Computed values

Compound	Symmetry	System	measured	Theory	Result
Tl₂Fe₂O₇	Fd-3m	-	-	DFT (r2SCAN)	mass per unit volume 8.81 g/cm3; E_coh 4.15 eV atom⁻¹
ScZrTe₄	P2/m	-	-	DFT (r2SCAN)	mass per unit volume 5.64 g/cm3; decomposition energy (negative if stable) 60 meV/atom; E_coh 4.21 eV atom⁻¹; electronic density of states at the Fermi level N(E_F) 0.36 per eV per atom
CuCd₂AlTe₄	I-42m	-	-	DFT (r2SCAN)	mass per unit volume 5.51 g/cm3; decomposition energy (negative if stable) 15 meV/atom; E_coh 2.82 eV atom⁻¹
Ni₂Ga₃	P3m1	-	-	DFT (r2SCAN)	mass per unit volume 8.02 g/cm3; decomposition energy (negative if stable) 55 meV/atom; E_coh 3.94 eV atom⁻¹; electronic density of states at the Fermi level N(E_F) 0.32 per eV per atom
CrSi₁₁O₂₅	C2	-	-	DFT (r2SCAN)	mass per unit volume 2.25 g/cm3; decomposition energy (negative if stable) 16 meV/atom; E_coh 6.26 eV atom⁻¹
Li2In5As3Te4	I-4m2	-	-	r2SCAN+rVV10	mass per unit volume 5.15 g/cm3; decomposition energy (negative if stable) 8 meV/atom; E_coh 3.12 eV atom⁻¹
CdSnN₂	Pna2₁	-	-	r2SCAN+rVV10	mass per unit volume 6.95 g/cm3; decomposition energy (negative if stable) 75 meV/atom; E_coh 3.52 eV atom⁻¹
BiAs₃O₉	P-3m1	-	-	DFT (r2SCAN)	mass per unit volume 6.07 g/cm3; decomposition energy (negative if stable) 11 meV/atom; E_coh 4.10 eV atom⁻¹
Li₄Ca₂Si₂S₃	R-3m	-	-	DFT (r2SCAN)	mass per unit volume 2.08 g/cm3; decomposition energy (negative if stable) 43 meV/atom; E_coh 3.96 eV atom⁻¹
SnGeF8	C2/m	-	-	r2SCAN+rVV10	mass per unit volume 4.58 g/cm3; decomposition energy (negative if stable) 12 meV/atom; E_coh 4.08 eV atom⁻¹
CuGaO2	Pna21	-	CuGaO2 (R-3m): density 6.034 g/cm³ (X-ray)	r2SCAN+rVV10	mass per unit volume 5.87 g/cm3; decomposition energy (negative if stable) 185 meV/atom; E_coh 4.58 eV atom⁻¹
BaAcAgTe₃	Pnma	-	-	r2SCAN+rVV10	mass per unit volume 6.60 g/cm3; decomposition energy (negative if stable) -13 meV/atom; E_coh 4.35 eV atom⁻¹
K₃Ba₂La₃Pt₄Zn₄C₁₂	P3m1	-	-	r2SCAN+rVV10	mass per unit volume 5.78 g/cm3; decomposition energy (negative if stable) 25 meV/atom; E_coh 5.55 eV atom⁻¹; electronic density of states at the Fermi level N(E_F) 0.40 per eV per atom
Ba7Nb2O12	R32	-	-	DFT (r2SCAN)	mass per unit volume 5.85 g/cm3; decomposition energy (negative if stable) 23 meV/atom; E_coh 5.93 eV atom⁻¹
Hf₁₅N₁₆	P-3m1	-	-	r2SCAN+rVV10	mass per unit volume 13.16 g/cm3; decomposition energy (negative if stable) 38 meV/atom; E_coh 7.67 eV atom⁻¹; electronic density of states at the Fermi level N(E_F) 0.24 per eV per atom
KNbO₂	P6₃/mmc	-	-	DFT (r2SCAN)	mass per unit volume 5.39 g/cm3; decomposition energy (negative if stable) 20 meV/atom; E_coh 5.57 eV atom⁻¹
Co₂MnAl	Fm-3m	-	-	DFT (r2SCAN)	mass per unit volume 7.31 g/cm3; decomposition energy (negative if stable) 8 meV/atom; E_coh 4.42 eV atom⁻¹; electronic density of states at the Fermi level N(E_F) 0.41 per eV per atom
Ti₉Si₁₂Se₂S	F222	-	-	DFT (r2SCAN)	mass per unit volume 4.43 g/cm3; decomposition energy (negative if stable) 27 meV/atom; E_coh 5.18 eV atom⁻¹; electronic density of states at the Fermi level N(E_F) 0.30 per eV per atom
rhombohedral BiFeO₃	-	-	density 8.4 g/cm³	r2SCAN+U	mass per unit volume 8.29 g/cm3; decomposition energy (negative if stable) 4 meV/atom
La₂CoFeO₆	R-3	-	-	r2SCAN+U	mass per unit volume 7.01 g/cm3; decomposition energy (negative if stable) -5 meV/atom
TiO2	C2/m	-	TiO2 (phase not stated): density 4.2 g/cm³ (300 K), cohesive energy 1913 kJ/mol (enthalpy of atomisation at 298.15 K)	DFT (r2SCAN)	mass per unit volume 3.72 g/cm3; decomposition energy (negative if stable) 26 meV/atom; E_coh 6.76 eV atom⁻¹
TlSmMo₂O₈	Pbcn	-	-	r2SCAN+rVV10	mass per unit volume 5.90 g/cm3; decomposition energy (negative if stable) -19 meV/atom
Ti10O9	C2/m	-	-	DFT (r2SCAN)	mass per unit volume 5.17 g/cm3; decomposition energy (negative if stable) 96 meV/atom; E_coh 6.39 eV atom⁻¹; electronic density of states at the Fermi level N(E_F) 0.33 per eV per atom
SrYGa₂As₃	P3m1	-	-	DFT (r2SCAN)	mass per unit volume 5.17 g/cm3; decomposition energy (negative if stable) 66 meV/atom; E_coh 3.90 eV atom⁻¹
Sc2CSb	R-3m	-	-	DFT (r2SCAN)	mass per unit volume 5.14 g/cm3; decomposition energy (negative if stable) 18 meV/atom; E_coh 5.40 eV atom⁻¹; electronic density of states at the Fermi level N(E_F) 0.27 per eV per atom
Co₃BeAl₂	P-3m1	-	-	DFT (r2SCAN)	mass per unit volume 6.36 g/cm3; decomposition energy (negative if stable) 31 meV/atom; E_coh 4.58 eV atom⁻¹; electronic density of states at the Fermi level N(E_F) 0.26 per eV per atom
BaBe₂O₃	Fddd	no spin	-	DFT (r2SCAN)	mass per unit volume 4.21 g/cm3; E_coh 5.90 eV atom⁻¹
Mn₁₁CrSe₁₂	C2/m	-	-	hybrid DFT (HSE06)	mass per unit volume 5.50 g/cm3; decomposition energy (negative if stable) 24 meV/atom
KLaWO₅	P2₁2₁2₁	-	-	DFT (r2SCAN)	mass per unit volume 5.30 g/cm3; decomposition energy (negative if stable) 79 meV/atom; E_coh 6.17 eV atom⁻¹
LiBi6Zr6S19Cl5	Pmn21	no spin	-	r2SCAN+rVV10	mass per unit volume 4.73 g/cm3; E_coh 4.44 eV atom⁻¹
CuSi₂P₃	Cc	-	-	DFT (r2SCAN)	mass per unit volume 3.30 g/cm3; decomposition energy (negative if stable) -100 meV/atom; E_coh 4.17 eV atom⁻¹
Bi7Te8Se2Cl2	R-3m	-	-	r2SCAN+rVV10	mass per unit volume 7.14 g/cm3; decomposition energy (negative if stable) 33 meV/atom; E_coh 2.82 eV atom⁻¹; electronic density of states at the Fermi level N(E_F) 0.26 per eV per atom